gaseous Hf(OMe)3(OSiMe3), name: trimethoxo(trimethylsiloxo)hafnium / ωB97X-D3(BJ) / shortest Hf-O distance (center to ligand): 1.930 Å / longest Hf-O distance (center to ligand): 1.950 Å / smallest O-Hf-O angle: 109 degrees / largest O-Hf-O angle: 110 degrees